Computed values

1. Ga2AlAs2Sb in Cm: PBE+D3 formation energy per atom -0.3 eV atom⁻¹
2. NbWMo2S8 in P-6m2: DFT (LDA) (remark: doubtful: it includes the strain energy of another functional's geometry) formation energy per atom -1.1 eV atom⁻¹
3. NbMnC in I-4m2: DFT (r2SCAN) (remark: doubtful: it includes the strain energy of another functional's geometry) formation energy per atom -0.1 eV atom⁻¹
4. InGaSeTe in P4/mmm: PET-OMAD-S (machine-learned potential) formation energy per atom -0.3 eV atom⁻¹